At the PBE level, cubic In [Fm3̄m] shows a DOS within ~0.2 eV of EF of 0.438 states/eV per atom and an average band velocity magnitude at EF of 14.54 10⁵ m/s.